Calculated properties

amorphous InGaZnO4 of low density (5.24 g/cm³), Zn atom (neighbours O at 1.87, 1.91 and 1.99 Å; H at 1.74 Å; nearest metal Ga at 2.84 Å; 1.74 Å from the defect) at interstitial H (charge 0; as H on metal; nearest metals Zn at 1.7 Å, Zn at 1.8 Å, In at 3.0 Å, Zn at 3.1 Å and Ga at 3.5 Å); DFT (r2SCAN) (remark: a learned potential made the glass; the structure isn't a minimum in HSE06; the isotropic part lacks core polarization; this form is never the stable one in HSE06); isotropic part of the ⁶⁷Zn hyperfine interaction -17.8 MHz; principal ⁶⁷Zn hyperfine coupling constant of smallest magnitude 6.1 MHz; intermediate-magnitude ⁶⁷Zn A-tensor principal component -25.4 MHz; largest-magnitude ⁶⁷Zn A-tensor principal component -34.2 MHz